Simulation summary

Within r2SCAN meta-GGA, Zr6Zn5Al (Immm, no. 71) is found to have a 4d orbital population per Zr atom (occupied states) of 3.5, a centroid of the occupied Zr 4d PDOS (EF = 0) of -1.98 eV, a 3d orbital population per Zn atom (occupied states) of 9.9, a centroid of the occupied Zn 3d PDOS (EF = 0) of -7.52 eV, a 3p orbital population per Al atom (occupied states) of 2.7 and a centroid of the occupied Al 3p PDOS (EF = 0) of -2.61 eV.
Within r2SCAN+rVV10, Y4Sb2AsSe (P2/m, no. 10) is found to have a 4d orbital population per Y atom (occupied states) of 2.0, a 5s orbital population per Sb atom (occupied states) of 1.5, a centroid of the occupied Sb 5s PDOS (EF = 0) of -9.69 eV, a 5p orbital population per Sb atom (occupied states) of 3.9, a centroid of the occupied Sb 5p PDOS (EF = 0) of -2.76 eV and a 4s orbital population per As atom (occupied states) of 1.5.
CoAs (P6_3/mmc, no. 194) was studied in r2SCAN meta-GGA, where its unscreened Drude plasma energy equals 4.50 eV, its lowest plasmon energy equals 8.23 eV, its plasmonic quality factor −ε1/ε2 at 633 nm equals 0.29, its solar absorptance of an opaque sample equals 42 %, its light transmittance τv of a 10 nm layer equals 35 % and its mean interband ε″ (800–2500 nm) equals 39.
Zr3Mn2Al (P4/mmm, no. 123) was studied in r2SCAN meta-GGA, where its mean net atomic charge of Zr from Bader analysis equals 0.75 e, its mean net atomic charge of Mn from Bader analysis equals -0.69 e and its mean net atomic charge of Al from Bader analysis equals -0.87 e.
Within r2SCAN meta-GGA, LaMgPd (P-62m, no. 189) is found to have an imaginary part of the dielectric constant due to interband transitions at 0.5 eV of 94, an imaginary part of the dielectric constant due to interband transitions at 0.75 eV of 53, an imaginary part of the dielectric constant due to interband transitions at 1 eV of 33, an imaginary part of the dielectric constant due to interband transitions at 1.25 eV of 22, an imaginary part of the dielectric constant due to interband transitions at 1.5 eV of 23 and an imaginary part of the dielectric constant due to interband transitions at 2 eV of 13.
Pd3Ga2Al8 (Cmmm, no. 65) was studied in r2SCAN meta-GGA, where its PDOS(EF) of palladium 4d orbitals per eV per atom of Pd equals 0.12, its PDOS(EF) of gallium 4s orbitals per eV per atom of Ga equals 0.027, its PDOS(EF) of gallium 4p orbitals per eV per atom of Ga equals 0.17 and its PDOS(EF) of aluminum 3p orbitals per eV per atom of Al equals 0.17.
LaPtZn2Ge (Imm2, no. 44) was studied in r2SCAN meta-GGA, where its hyperbolic bandwidth equals 0.00 eV and its mean interband ε″ (800–2500 nm) equals 28.
Within r2SCAN meta-GGA, Ag2Bi2S3Cl2 (P-1, no. 2) is found to have a valence-band separation Ev1 − Ev2 of 0.01 eV.